{"formula": "amorphous Ga-Zn mixed oxide with a molar Ga-to-Zn ratio of 1:5", "case": "O atom (neighbours Ga at 1.81 Å (which has 4 O), Zn at 1.90 Å (4 O), Zn at 1.95 Å (3 O); 2.83 Å from the defect) at an O vacancy (charge +1; the missing O was bonded to 1 Ga and 3 Zn; nearest metals Zn at 1.4 Å, Zn at 2.1 Å, Zn at 2.2 Å, Ga at 2.3 Å and Zn at 3.4 Å)", "xc": "DFT-r2SCAN", "remark": "a learned potential made the glass; this form is never the stable one in HSE06", "l = 0 component of the spin population in the atom's PAW augmentation sphere [electrons]": 0.004, "p-orbital spin population in the atom's PAW sphere [electrons]": 0.042}